Within hybrid DFT (HSE06), ordered Na0.75Li0.25Cl (Imm2) is found to have a bulk modulus K of 21 GPa. Within DFT-PBEsol, InGaSbAs (Cc) is found to have a heat of formation of -0.2 eV/atom. Within PET-OMat-S (machine-learned potential), ordered Sn0.25Ge0.125Si0.625 (R3m) is found to have an average volume per atom of 24 Å^3/atom. Within DFT-PBEsol, Hg3S2Te (P6_3mc) is found to have a C44 of 11.27 GPa, a Poisson's ratio from the Hill-averaged bulk and shear moduli of 0.378, a speed of sound (longitudinal, polycrystalline) of 2.984 km s⁻¹, a shear sound speed (polycrystalline) of 1.324 km s⁻¹ and a Debye temperature Θ_D from the average sound velocity of 146.0 K. Within MACE-MPA-0 (machine-learned potential), CsRbLi2Sn2S4 (Cm) is found to have a lowest optical phonon frequency at Γ (imaginary shown as negative) of 22.85 cm⁻¹. Na2In2SeTe3 (C2) was studied in DFT-PBEsol (remark: doubtful), where its ε_s equals 9. ordered GaAs0.8Sb0.2 (I-4) was studied in hybrid DFT (HSE06), where its theoretical minimum direct band gap equals 1.182 eV. ZrSi2C3 (Imm2) was studied in sX-LDA, where its theoretical minimum direct band gap equals 0.763 eV. HfIn2Tl (I-4m2) was studied in r2SCAN+SOC, where its D(E) averaged from about 0.2 eV below to about 0.2 eV above E_F equals 0.334 states/eV per atom and its ⟨v_F⟩ equals 7.119 10⁵ m/s. Within HISS, ordered In0.75Ga0.25Se (R3m) ((0001)-plane biaxial strain: +3%) is found to have a theoretical band gap of 0.8 eV. W3Mo3SnGe (R3) was studied in DFT-PBEsol, where its heat of formation equals 0.1 eV/atom. In the lab, Mg2GeO4 (spinel, Fd-3m) shows an optical gap of 5.1 eV (film, spectroscopic ellipsometry). Within HISS, spinel Mg2GeO4 (+3% strain applied along the [001] axis) is found to have a theoretical minimum direct band gap of 6.482 eV, an E_strain of 6.434 meV atom⁻¹ and a uniaxial tensile stress (negative in compression) of 6.904 GPa. Within DFT-PBEsol, SiC (I2_12_12_1) ((001)-plane biaxial strain: -0.5%) is found to have a lowest optical phonon frequency at Γ (imaginary shown as negative) of 223.8 cm⁻¹. Within DFT (r2SCAN), BaZn2Al2 (P4/mmm) is found to have a crystallographic density D_x of 4.818 g cm⁻³, a nearest-neighbor distance averaged over all atoms of 2.814 Å, a lattice parameter a of 4.294 Å, a c-axis length of 6.020 Å and a mean Ba-site bond distance (CN = 16) of 3.521 Å. Within rSCAN, TaCo2P2 (P-3m1) (remark: doubtful: it includes the strain energy of another functional's geometry) is found to have a heat of formation of -0.7 eV/atom. Within hybrid DFT (HSE06), SrInAlGe2 (P3m1) is found to have a D(E) averaged from about 0.2 eV below to about 0.2 eV above E_F of 0.057 states/eV per atom. Y2PdTe (R3m) was studied in PET-OMat-S (machine-learned potential), where its C44 equals 36.10 GPa, its Poisson's ratio from the Hill-averaged bulk and shear moduli equals 0.313, its speed of sound (longitudinal, polycrystalline) equals 3.935 km s⁻¹, its shear sound speed (polycrystalline) equals 2.052 km s⁻¹ and its Debye temperature Θ_D from the average sound velocity equals 226.2 K. CmPt2 (Fd-3m) was studied in DFT-PBEsol, where its average volume per atom equals 19 Å^3/atom. Within r2SCAN0, InGa4BSb6 (P3m1) is found to have a theoretical band gap of 0.6 eV. Within DFT (r2SCAN), SrZn2PtGe (I4mm) is found to have a crystallographic density D_x of 8.132 g cm⁻³, a nearest-neighbor distance averaged over all atoms of 2.678 Å, a lattice parameter a of 4.342 Å, a c-axis length of 10.53 Å and a mean Zn-site bond distance (CN = 8) of 2.827 Å. Experiment gives unstrained BeSe (F-43m) a band gap of 4.2 eV. Within DFT (r2SCAN), zincblende BeSe ((001)-plane biaxial strain: -1.5%) is found to have a theoretical band gap of 3.0 eV. Within DFT-PBEsol, WSi (P4/nmm) (+1% strain applied along the [100] axis) is found to have a lowest optical phonon frequency at Γ (imaginary shown as negative) of 169.9 cm⁻¹. Within MACE-MPA-0 (machine-learned potential), BaSiP2O8 (C2/m) is found to have a bulk modulus K of 80 GPa. Within DFT (r2SCAN), CdSnTeO6 (P312) is found to have a lowest optical phonon frequency at Γ (imaginary shown as negative) of 112.0 cm⁻¹. Within MACE-MPA-0 (machine-learned potential), CoNi2Ga (P4/mmm) ([001] axis strained by -3%, remaining dimensions unchanged) (remark: without LO-TO splitting) is found to have a highest phonon wavenumber at q = 0 (without LO–TO splitting) of 267 cm⁻¹. Within hybrid DFT (HSE06), Sc3GaAl3Ge2 (P-62m) is found to have a D(E) averaged from about 0.2 eV below to about 0.2 eV above E_F of 0.339 states/eV per atom. Ti2WSi2 (P4/mbm) was studied in hybrid DFT (HSE06), where its theoretical band gap equals 0.0 eV. Within MACE-MPA-0 (machine-learned potential), Pb2Sn2SSe3 (Pmm2) is found to have a lowest optical phonon frequency at Γ (imaginary shown as negative) of -106.2 cm⁻¹. Within PBEsol+DMFT, Ba2AgCuS4 (C2/m) (lattice parameters set to Sr2AgCuS4 values) is found to have a theoretical band gap of 0.2 eV. Within vdW-DF-cx, BaSrPdAg (Amm2) is found to have a heat of formation of -0.5 eV/atom. Within DFT-PBEsol, RuPb2 (I4/mcm) (under an applied pressure of 1.5 GPa) is found to have a D(E) averaged from about 0.2 eV below to about 0.2 eV above E_F of 0.865 states/eV per atom. Within AM05+U, AgCuScAlS4 (I-4) is found to have a theoretical band gap of 1.7 eV.